When a carbon-for-phosphorus substitution (8-fold site) in La$_{2}$Cu$_{2}$P$_{3}$ (P-1) (1 out of 12) is calculated with HSE06 (remark: doubtful: it includes the strain energy of another functional's geometry), the ΔE$_{sub}$ is 3.78 eV.
We ran r²SCAN+rVV10 on a neutral missing selenium atom (site 5 of 6) in TaMo$_{3}$Se$_{6}$Te$_{2}$ (P1) (24-atom supercell) and found that its density of states within about 0.4 eV of the Fermi energy is 0.149 states/eV per atom.
When Mo$_{2}$AsP$_{2}$ (Cm) is calculated with PET-OMat-S (machine-learned potential), the V/N is 16.2 Å3/atom.
When Nb$_{4}$W$_{2}$SiGe$_{3}$ (Amm2) is calculated with r2SCAN, the volumetric mass density is 10.26 g/cm3, the mean nearest-neighbour distance is 2.565 angstrom, the lattice parameter along the a axis is 3.571 angstrom, the lattice parameter b is 9.437 angstrom, the lattice constant c is 9.463 angstrom and the mean bond length at the Si site for 9-fold coordination is 2.601 angstrom.
When Sn substituting for Ga in chalcopyrite CuGaS2 (I-42d) (1 in 8) is calculated with mBEEF (remark: doubtful), the total magnetic moment per cell is 0.111 Bohr magnetons and the largest atomic spin magnetic moment is 0.024 Bohr magnetons.
When Ba2NiPd3P8 (P-4m2) is calculated with HISS+SOC, the V/N is 19.0 Å3/atom.
When Nb$_{2}$Mn$_{3}$Si (P6$_{3}$/mmc) is calculated with HSE06 (remark: doubtful), the V/N is 15.7 Å3/atom.
When P substituting for O in RbAgO2 (Cmcm) (1 in 16) is calculated with HSE06, the lattice parameter along the a axis is 4.858 angstrom, the lattice parameter b is 12.49 angstrom, the lattice constant c is 5.997 angstrom, the ⟨d$_{NN}$⟩ (dopant site, 2-fold coordination) is 2.260 angstrom and the relative change in volume per atom is 5.077 %.
When BaAgZn2 (R-3m) is calculated with r2SCAN, the lattice parameter along the a axis is 4.529 angstrom and the lattice constant c is 17.33 angstrom.
When the (010) ordered Cs$_{0.2}$Rb$_{0.8}$F surface (C2/m) (slab thickness = 8.0 Å) is calculated with HSE06, the electron affinity (EA) is 0.62 eV.
We ran r2SCAN on Ga$_{3}$PAs$_{2}$ (Pm) and found that its θ$_{D}$ from elastic constants is 379.3 K.
We ran r2SCAN on PbSi8C (Cm) and found that its theoretical energy gap is 0.00 eV.
When a strontium-for-barium substitution (next to 2 Ag and 10 Ga) in Ba$_{2}$AgGa$_{3}$ (Fmmm) (1 out of 8) is calculated with r2SCAN, the lattice parameter along the a axis is 9.055 angstrom, the lattice parameter b is 9.698 angstrom, the lattice constant c is 15.75 angstrom, the ⟨d$_{NN}$⟩ (dopant site, 12-fold coordination) is 3.513 angstrom and the relative change in volume per atom is -1.461 %.
We ran HISS on Na$_{3}$LiNpO$_{5}$ (Cm) and found that its largest atomic spin magnetic moment is 0.940 Bohr magnetons and its ΔH$_{mix}$ relative to Na$_{4}$NpO$_{5}$ (I4/m) and Li$_{4}$NpO$_{5}$ (I4/m) is 8.896 meV/atom.
When a molybdenum-for-niobium substitution in LiSc$_{2}$NbO$_{6}$ (R3) (1 out of 4) is calculated with PBEsol (remark: doubtful: differences from other cells or methods may come from unequal k-meshes, smearings or other settings), the largest atomic spin magnetic moment is 0.462 Bohr magnetons.
We ran r2SCAN on ordered Ge$_{0.125}$Si$_{0.875}$ (Pmn2$_{1}$) and found that its lattice parameter along the a axis is 3.866 angstrom, its lattice parameter b is 15.46 angstrom and its lattice constant c is 5.462 angstrom.
When RhCo$_{2}$Ni (P3m1) is calculated with PBEsol, the single-crystal elastic constant C12 is 180.4 GPa, the single-crystal elastic constant C13 is 141.9 GPa, the single-crystal elastic constant C33 is 443.5 GPa, the single-crystal elastic constant C44 is 89.99 GPa, the largest atomic spin magnetic moment is 1.758 Bohr magnetons and the Voigt-Reuss-Hill Poisson ratio ν$_{VRH}$ is 0.302.
When a phosphorus-for-selenium substitution (site 3 of 5) in Cd$_{7}$ZnSe$_{5}$Te$_{3}$ (P3m1) (1 out of 15) is calculated with HSE06 (remark: doubtful), the theoretical width of the largest electronic gap close to E$_{F}$ is 0.965 eV.
We ran mBEEF on a neutral vanadium antisite on the tantalum site in TaVSi (P-62m) (27-atom supercell) (remark: doubtful) and found that its density of states within about 0.4 eV of the Fermi energy is 0.387 states/eV per atom, its spin polarisation of the electronic states near the Fermi level is -22.27 %, its total magnetic moment per cell is 11.34 Bohr magnetons and its largest atomic spin magnetic moment is 1.535 Bohr magnetons.
We ran MS-PBEl on Y$_{3}$Pd$_{2}$ (R-3) and found that its density of states within about 0.4 eV of the Fermi energy is 0.976 states/eV per atom.
When a copper-for-manganese substitution (9-fold site) in Ca$_{2}$Mn$_{2}$O$_{2}$SSe (P1) (1 out of 8) is calculated with BEEF-vdW, the total magnetic moment per cell is 4 Bohr magnetons and the largest atomic spin magnetic moment is 4.167 Bohr magnetons.
When an arsenic-for-nitrogen substitution in molybdenum mononitride (MoN) (P3m1) (1 out of 18) is calculated with r²SCAN+D3(BJ), the density of states within about 0.4 eV of the Fermi energy is 0.504 states/eV per atom.
When Zn$_{8}$S$_{3}$O$_{2}$SeTe$_{2}$ (Pmm2) is calculated with LAK, the density of states within about 0.4 eV of the Fermi energy is 0.082 states/eV per atom.
We ran HSE06 on cadmium oxide (CdO) (Pm-3n) and found that its theoretical energy gap is 1.55 eV. When CdO (phase not stated) is measured, the band gap is 0.84 eV (low-temperature data where available).